First-principles data

Task: estimate the r2SCAN+rVV10 result for the RuO2/o-Hf0.5Zr0.5O2/RuO2 stack in short circuit ((001)-oriented Pca2_1 film, O-terminated (100) electrodes) (10 cation planes thick, ordered alloy, rutile RuO2 strained to fit the film, abrupt single-domain model, polarization counted from cubic fluorite, at the interface that the polarization points away from) (remark: not checked against measurements; the film reconstructed here).
Answer: d(outermost film cations–first electrode plane) 1.70 Å, buckling of the first electrode layer 0.39 Å, σ_Bader (electrode half next to the interface) -0.75 e/nm², avg. Bader charge, outermost film O -1.04 e and greatest out-of-plane protrusion of the film's O atoms past its interfacial cation layer 1.53 Å

Q: What does r2SCAN meta-GGA give for Cd migration by the vacancy mechanism in TiAlN2 [I41/amd] (an ordered alloy, on N's site, paired with a vacancy of N) (remark: not checked against measurements; activation energies built on it missed their lab check)?
A: The migration barrier within the (001) plane is 3.82 eV and the upper limit on the migration energy for diffusion in all three dimensions is 3.83 eV.

Q: What does HSE06 hybrid DFT give for a regular Si atom (as a self-trapping site) near the interface of SiO2 on Si3N4 (2.4 Å from interface 1 in a-Si3N4, coordinated by 4 N) (remark: one site in one model; shallow levels aren't counted)?
A: The stable charge state at the VBM of amorphous Si3N4 is 0.00 e and the stable charge state at the CBM of amorphous Si3N4 is -2 e.

Q: What does LC-ωPBE-D3(BJ)/SMD//B3LYP-D4 give for the aqueous oxidation of the Si-Si bond of SiF3-SiH2BH3⁻ (a cluster model of boron-doped silicon) by H2O2 (multistep oxidation in 1 M etchant with 3 extra explicit solvent waters) (remark: this method missed its lab check)?
A: The Gibbs energy change ΔG for forming the prereaction complex from the separated reactants at 25 °C is 35.7 kJ/mol, the G(adduct intermediate) − G(separated reactants) at 25 °C is 60.3 kJ/mol, the Gibbs free energy of TS2 (Si–O formation, Si–Si and O–O cleavage, H transfer) relative to the separated reactants at 25 °C is 107.5 kJ/mol and the relative free energy of the product complex (PC) at 25 °C, with the sum of the isolated reactants set to zero is -487.3 kJ/mol.

Task: estimate the r2SCAN with half a core hole result for an O atom (neighbours Ga at 1.82 Å (which has 4 O), Zn at 1.97 Å (4 O), Zn at 2.02 Å (5 O), Zn at 2.03 Å (5 O)) in amorphous In-Ga-Zn oxide (In:Ga:Zn = 5:1:6) (defect-free, quenched sample 7, rearranged to a lower form, 1 eV broadening, energy scale calibrated to ZnO's measured peak) (remark: not checked against measurements; a learned potential made the glass).
Answer: σ_peak of the O K-edge absorption (single peak) 1.52 Mb

Q: What does RPBE//rev-vdW-DF2 give for SiHI2/Si-terminated Mo3Si(110) with an F precoverage of 14.8 nm⁻² (slab area 1.35 × 10⁻¹⁴ cm² per cell) (remark: the same calculation in rev-vdW-DF2 missed its lab check on clean surfaces; the surface itself rearranges; the layer rearranges into a higher form than its reference, and a lower one may exist; an adsorbed state may be short-lived; the layer has a lower arrangement that the search missed; may include a further rebuilding of the surface)?
A: The ΔE_ads relative to the clean surface (positive = weaker adsorption) is 2.11 eV.

Q: What does ωB97M-V/SMD//B3LYP-D4 give for the aqueous cleavage of the Si-O bond of Si(OSiH3)F2-OSiH3 (a cluster model of SiO2) by F⁻ (2 further explicit waters, etchant at 1 mol/L, associative path) (remark: this method missed its lab check)?
A: The overall free-energy barrier ΔG‡ (25 °C, largest climb from the reactants or any earlier minimum) is 64.7 kJ/mol, the log₁₀(k_TST/s⁻¹) per bond (25 °C, [etchant] = 1 M) is 1.5 and the dilute-limit log k at 25 °C (k = second-order Eyring rate constant per bond in M⁻¹ s⁻¹) is 6.2.

Q: What does HSE06 hybrid DFT give for a vacancy of O next to a vacancy of Y in cubic Y2O3 [Ia-3] (charge -2, spin 1/2, on the Y site with 6 O at a mean 2.28 Å, about C1 symmetry, nucleus: O with 4 Y at 2.25 to 2.35 Å, 2.35 Å from the atom with the most spin)?
A: The p-orbital spin population in the atom's PAW sphere is 0.010 electrons.

Task: estimate the r2SCAN meta-GGA result for the F-43m InSb host with selenium incorporated at 3.12% of the antimony lattice positions (4.5×10²⁰ cm⁻³) (periodic neutral dopants, pristine r2SCAN+rVV10 cell) (remark: the same calculation in HSE06 missed its lab check).
Answer: [m_opt(SOC) − m_opt(no SOC)]/m_opt(no SOC) for the rigid-band pristine host with the same number of electrons -1 %

Task: estimate the HSE06 on r2SCAN geometries result for an O atom (bonded to 1 In, 1 Ga and 1 Zn; 2.81 Å from the defect) at an O vacancy (charge 0; the missing O was bonded to 2 Ga and 1 Zn; nearest metals Ga at 1.6 Å, Ga at 1.9 Å, Zn at 2.6 Å, Ga at 3.0 Å and Ga at 3.1 Å) in amorphous In-Ga-Zn oxide (In:Ga:Zn = 1:2:1) (remark: such values missed their lab check; a learned potential made the glass).
Answer: ¹⁷O QCC (C_Q) 5.13 MHz

Task: estimate the r2SCAN meta-GGA result for Hf on Ge's site next to interstitial H in α-quartz GeO2 [P3121] (charge +1, C1 symmetry).
Answer: hydrogen–oxygen bond distance in the defect center 1.011 Å, H···O distance from the defect H atom to the nearest acceptor it points toward 1.623 Å and total spin moment m_spin 0 μ_B

Task: estimate the optB88-vdW//rev-vdW-DF2 result for the reaction Ni(iPr-dad)2* → Ni(iPr-dad)* + iPr-dad* on Ni/Si-terminated NiSi(111) precovered with 2.6 Si per nm² (1.54 nm² cell, iPr-dad: 1,4-diisopropyl-1,4-diazabutadiene) (remark: the same calculation in rev-vdW-DF2 missed its lab check on clean surfaces' barriers; the saddle has no imaginary mode on a rigid slab; the surface itself rearranges; DFT didn't follow the whole path).
Answer: energy barrier for the surface reaction from the adsorbed initial state 0.56 eV and apparent activation energy relative to the gas-phase reactant -1.52 eV

Task: estimate the rev-vdW-DF2 result for the reaction Ru(C2H5)Cp(CO)2* → Ru(cyclo[CCHCHCHCH])(C2H5)(CO)2* + H* on Ru(10-15) precovered with 11.8 H per nm² (slab area 1.69 × 10⁻¹⁴ cm² per cell) (remark: this method missed its lab check on clean surfaces' barriers; only an estimate, as no saddle converged; it binds differently on the clean surface).
Answer: ΔE_TS relative to the clean surface (gas-phase reference for both) 1.69 eV

Q: What does transition-state theory with Eckart tunneling on ωB97M-V//ωB97X-D3(BJ) give for the ligand-exchange pathway from WH3Br2 + SiH4 to WH4Br + SiH3Br in the gas phase (remark: not checked against measurements; strong spin-orbit coupling is left out)?
A: The log10 P_rxn (per collision, T = 100 °C, high-pressure limit) is -14.0, the log10 P_rxn (per collision, T = 200 °C, high-pressure limit) is -12.0, the log10 P_rxn (per collision, T = 300 °C, high-pressure limit) is -10.7 and the log10 P_rxn (per collision, T = 400 °C, high-pressure limit) is -9.7.

Task: estimate the r2SCAN ΔSCF on r2SCAN+rVV10 geometries result for a surface Zn atom (bonded to 3 O, and to N of the adsorbate; 0.3 Å above the adsorbate-free surface's top heavy atom) beside the adsorbed product of the step SiH3* → SiH2* + H* (earlier: SiH3(NiPr2) dissociates at its bond to NiPr2) on bare wurtzite ZnO(10-10) (coverage 0.75 per nm²) (remark: its lab check passed, but had no case like this; its calibration, in a metal, may not carry over; the product may have lower forms).
Answer: E_B(Zn 2p3/2) (adsorbate-free surface E_vac = 0, calibrated to one experimental line) 1026.92 eV

Task: estimate the ωB97X-D3(BJ) result for an intermediate of the gas-phase ligand exchange WO2Cl2 + In(CH3)3 → WO2(CH3)Cl + In(CH3)2Cl (singlet, whose only reacting bonds are the old W-Cl and the new W-C).
Answer: entropy relative to the separated reactants at 298 K and 1 bar -194.0 J/(mol K), O–In distance for the extra bond between the two reactants 2.21 Å, Mayer bond order of the extra oxygen–indium bond connecting the two reactant fragments 0.36 and Hirshfeld partial charge summed over the first reactant's atoms -0.29 e